Ag₂CdSiS₄ [Pna2₁] | DFT-r2SCAN | density 4.50 g/cc | energy above the convex hull of competing phases -16 meV per atom | cohesive energy per atom 3.49 eV per atom
rock-salt strontium telluride | DFT-r2SCAN | density 4.74 g/cc | energy above the convex hull of competing phases -338 meV per atom | cohesive energy per atom 4.07 eV per atom [lab value: density 4.83 g/cm³ (rock-salt), cohesive energy 165 kcal/mol, or 3.58 eV per atom]
Sr₂RhC₂ [P3̄m1] | DFT-r2SCAN | density 4.79 g/cc | energy above the convex hull of competing phases -56 meV per atom | cohesive energy per atom 5.14 eV per atom | density of states at the Fermi level 0.56 per eV per atom
CdSn₂As₂ [R3̄m] | DFT-r2SCAN | density 6.72 g/cc | energy above the convex hull of competing phases 79 meV per atom | cohesive energy per atom 2.75 eV per atom | density of states at the Fermi level 0.26 per eV per atom